DFT results

When MnGdO₄ (#88) is calculated with PBE, the formation energy is -2.34 eV per atom.